{"formula": "amorphous InGaZnO4", "case": "O atom (bonded to 2 In and 1 Zn; 3.76 Å from the defect) at an O vacancy (charge +2; the missing O was bonded to 1 In, 1 Ga and 1 Zn; nearest metals Zn at 2.3 Å, In at 2.6 Å, Ga at 2.7 Å, Zn at 3.2 Å and In at 3.4 Å)", "xc": "r2SCAN meta-GGA", "remark": "not checked against measurements; a learned potential made the glass; without the cell's charged background, about 0.2 eV higher per unit of positive charge; with the core hole its sign may differ", "initial-state O 1s binding energy relative to the average for oxygen in the defect-free film [eV]": -0.34, "initial-state oxygen 1s core-electron binding energy minus that of the same atom without the defect [eV]": 0.18}